Simulation summary

Within r²SCAN, RuRh2CoAl4 (space group P4mm) (-1.5% biaxial strain in the (001) plane) is found to have a calculated VBM–CBM gap of 0.0 eV.
Experiment gives SiC (3C, F-43m) a smallest direct gap of 6.0 eV (298 K). Within PBE0@PBE, 14H-SiC (space group P3m1) is found to have a calculated direct gap Eg,dir of 4.624 eV.
Within GGA-PBE, Ce2SnSiO8 (space group I-4m2) (+2% biaxial strain in the (110) plane) is found to have a calculated VBM–CBM gap of 1.3 eV.
TaWMo2Se8 (space group Cm) (+2.25% uniaxial strain along [010], other dimensions held) was studied in PBE+D3(BJ) (remark: doubtful), where its electronic density of states near the Fermi level (within about 0.4 eV) equals 0.269 states/eV per atom.
Na2CrMnO4 (space group C2/c) was studied in PBE+U, where its magnetic moment per atom equals 0.0 μ_B/atom.
CaBe2As2 (space group P-3m1) (-2% uniaxial strain along [0001]) was studied in PET-OMAD-S+D3(BJ) (machine-learned potential), where its lowest zone-centre optic mode frequency (negative when imaginary) equals 99.84 cm^-1.
SnSi5 (space group P3m1) (+1% biaxial strain in the (0001) plane) was studied in GGA-PBE, where its lowest zone-centre optic mode frequency (negative when imaginary) equals 67.47 cm^-1.
In2GaAlO6 (space group P-6m2) (-0.5% biaxial strain in the (0001) plane) was studied in PBE0@PBE, where its calculated direct gap Eg,dir equals 4.219 eV.